Within PBEsol ΔSCF on r2SCAN+rVV10 geometries, a surface Ni atom (bonded to 4 Si, and to Cl and Hf of the adsorbate; 0.3 Å above the adsorbate-free surface's top heavy atom) beside intact adsorbed HfCl4 on clean (010)-oriented NiSi surface (Pnma convention, b shorter than a and c) (surface coverage 0.89 nm⁻²) (remark: its lab check passed, but had no case like this; the thin slab distorts; the surface is metastable, as it has a lower form) is found to have a binding energy offset of the nickel 2p3/2 photoemission peak from the substrate's own peak of -0.70 eV.